Simulation summary

RPBE run on zirconium trialuminide (Al3Zr) (I4/mmm), off-center Ni on Zr's site, D0₂₃ structure (remark: not checked against measurements) finished: E_f − E_f,min for Ni sites, Al-rich limit bounded by zero native defect formation energy = 0.00 eV, E_f − E_f,min for Ni sites, Zr-rich limit bounded by zero native defect formation energy = 2.50 eV, formation energy above that of the most favorable Ni site, for chemical potentials at the middle of their allowed range = 0.87 eV
RPBE run on titanium trialuminide (Al3Ti) (I4/mmm), nickel replacing titanium, Strukturbericht D0_22 (remark: not checked against measurements) finished: E_f − E_f,min for Ni sites, Al-rich limit bounded by zero native defect formation energy = 0.00 eV, E_f − E_f,min for Ni sites, Ti-rich limit bounded by zero native defect formation energy = 1.00 eV, formation energy above that of the most favorable Ni site, for chemical potentials at the middle of their allowed range = 0.00 eV
GGA-PBEsol run on intermetallic CuAl (C2/m), nickel replacing aluminum, 4i Wyckoff site of Al, closest atom Cu at a distance of 2.50 Å, unit cell with β = 125° (remark: not checked against measurements) finished: E_f − E_f,min for Ni sites, Cu-rich limit bounded by zero native defect formation energy = 1.56 eV, E_f − E_f,min for Ni sites, Al-rich limit bounded by zero native defect formation energy = 2.49 eV, formation energy above that of the most favorable Ni site, for chemical potentials at the middle of their allowed range = 2.03 eV
RPBE run on moly disilicide (MoSi2) (I4/mmm), nickel replacing silicon (remark: not checked against measurements; it's magnetic in only some functionals) finished: E_f − E_f,min for Ni sites, Mo-rich limit bounded by zero native defect formation energy = 0.00 eV, E_f − E_f,min for Ni sites, Si-rich limit bounded by zero native defect formation energy = 4.06 eV, formation energy above that of the most favorable Ni site, for chemical potentials at the middle of their allowed range = 0.04 eV
GGA-PBEsol run on intermetallic Ru2Al3 (I4/mmm), nickel replacing ruthenium (remark: not checked against measurements) finished: E_f − E_f,min for Ni sites, Ru-rich limit bounded by zero native defect formation energy = 0.93 eV, E_f − E_f,min for Ni sites, Al-rich limit bounded by zero native defect formation energy = 0.00 eV, formation energy above that of the most favorable Ni site, for chemical potentials at the middle of their allowed range = 0.00 eV
GGA-PBEsol run on TiSi (Pnma), Ni on Ti's site (remark: not checked against measurements) finished: E_f − E_f,min for Ni sites, Ti-rich limit bounded by zero native defect formation energy = 4.21 eV, E_f − E_f,min for Ni sites, Si-rich limit bounded by zero native defect formation energy = 0.00 eV, formation energy above that of the most favorable Ni site, for chemical potentials at the middle of their allowed range = 0.88 eV
RPBE run on Mo3Al (Pm-3n), Ni on Mo's site (remark: not checked against measurements) finished: E_f − E_f,min for Ni sites, Mo-rich limit bounded by zero native defect formation energy = 1.67 eV, E_f − E_f,min for Ni sites, Al-rich limit bounded by zero native defect formation energy = 0.00 eV, formation energy above that of the most favorable Ni site, for chemical potentials at the middle of their allowed range = 0.41 eV